DFT results

compound & case & theory & remark & log10 k_fwd (k_fwd in s⁻¹, adsorbed reactant) at 250 °C \\
\hline
clean Ru(0001) & reaction Ru(tmm)(CO)3 → C7H5O3Ru* + H* (by C-H scission; Ru(tmm)(CO)3 = tricarbonyl(trimethylenemethane)ruthenium) at a full inhibitor layer of butanoic acid (bound by nPrCOOH → C4H7O2* + ½ H2; 6.3 per nm²), cell footprint 1.57 nm², gas pressure set to 10 Pa & transition-state theory on rev-vdW-DF2//r2SCAN+rVV10 & not checked against measurements; from a constrained structure, not a true saddle; the inhibitors move aside, over an unknown barrier; with estimated vibrations & -57.6 \\
amorphous HfO₂ (6.7 OH/nm²) after the reaction O-H* + Ru(PhEt)(Et-chd) → O-Ru(PhEt)(Et-chd·H)* & reaction Ru(PhEt)(Et-chd·H)* + H2 → Ru(Et-chd·H)(H2)* + PhEt (with further changes of bonds), cell footprint 1.19 nm², gas pressure set to 10 Pa & transition-state theory on HSE06-D3(BJ)//r2SCAN+rVV10 & not checked against measurements; a lower path may exist; one patch of a glass that a learned potential made; the precursor's own reaction is doubtful; the saddle covers only part of the step; with estimated vibrations & -1.0 \\
clean W(110) & reaction [C4H9S]* + Hf(NEtMe)4 → NEtMe* + [C4H9S]Hf(NEtMe)3 (Hf(NEtMe)4 = tetrakis(ethylmethylamido)hafnium) at a full inhibitor layer of butanethiol (bound by BuSH → C4H9S* + ½ H2; 6.1 per nm²), less one molecule per cell,, cell footprint 1.48 nm², gas pressure set to 10 Pa & transition-state theory on optB88-vdW//r2SCAN+rVV10 & not checked against measurements; from a constrained structure, not a true saddle; the reference layer relaxed to a lower form; with estimated vibrations & -66.9 \\